Compound & Space group & System & Theory & Remark & Result \\
\hline
FrCdP & P4/nmm & - & HSEsol+SOC & - & calculated direct band gap 0.638 eV; hole effective mass m$_h$* harmonically averaged over directions 0.193 m0 \\
(11$\bar{2}$0) HfTi$_3$Bi$_2$P$_2$ surface & P3m1, no. 156 & film 5.5 angstroms in thickness & r²SCAN & - & work function Φ 4.32 eV \\
NiB (nickel monoboride) & I4$_1$/amd, no. 141 & (110)-oriented surface, film 6.2 angstroms in thickness & PBEsol & - & work function Φ 5.43 eV \\
TaNb$_2$W$_4$Mo & Pmmm, no. 47 & - & HSE06 & - & mean density of states in a window of roughly ±0.4 eV centred on E$_F$ 0.435 states/eV per atom \\
(010) Al$_2$BAs$_3$ surface & Imm2, no. 44 & film 22.8 angstroms in thickness & HSE12 & - & electron affinity χ 3.69 eV \\
(110) rock-salt plutonium monotelluride surface & - & film 6.5 angstroms in thickness & HSE06 & - & total magnetic moment per atom 3.00 μB/atom \\
Hf$_2$Ta$_2$C$_3$N & Pmmm, no. 47 & neutral C on the N site, 32-atom supercell & r²SCAN & - & average outward displacement of the defect's nearest neighbors -0.050 Å; greatest distance moved by any host atom 0.092 Å \\
K2IrCl2Br4 & C2/m & - & PBEsol & without LO-TO splitting & highest Γ-point phonon frequency 321 cm^-1 \\